{"formula": "galena (PbS)", "sg": "Fm-3m", "case": "neutral O interstitial, 32-atom cell, S-rich", "xc": "MACE-MPA-0 (machine-learned potential)", "formation energy [eV]": -0.7}
{"formula": "Ba₃TaTi₂O₉", "sg": "#164", "case": "neutral Ba vacancy defect (VBa) (site 1 of 2), 30-atom cell, from the pure elements", "xc": "DFT (PBE)", "formation energy [eV]": 3.6}
{"formula": "zinc germanium dinitride", "sg": "#156", "case": "neutral Zn vacancy defect (VZn), 36-atom cell, from the pure elements", "xc": "DFT (PBEsol)", "formation energy [eV]": 3.9}
{"formula": "magnesium tin nitride", "sg": "#156", "case": "neutral Mg vacancy defect (VMg), under -2% of biaxial strain in the (0001) plane, 36-atom cell, from the pure elements", "xc": "MACE-MPA-0 (machine-learned potential)", "formation energy [eV]": 6.7}
{"formula": "HfZrN2Cl2", "case": "neutral Hf vacancy in a sheet, 24-atom cell, from the pure elements", "xc": "SevenNet-0 (machine-learned potential)", "formation energy [eV]": 11.2}
{"formula": "C54 titanium disilicide", "case": "neutral Ti on the Si site (TiSi), 36-atom cell, Si-rich", "xc": "PET-MAD-S 1.6 (machine-learned potential)", "formation energy [eV]": 2.2}
{"formula": "Ti₂CN", "sg": "#164", "case": "neutral C vacancy defect (VC) (site 2 of 2), 48-atom cell, from the pure elements", "xc": "DFT (PBEsol)", "formation energy [eV]": 1.1}
{"formula": "TiMo₇N₈", "sg": "#156", "case": "neutral H in an interstitial position (Hᵢ), 32-atom cell, from the pure elements", "xc": "DFT (PBE)", "formation energy [eV]": 1.9}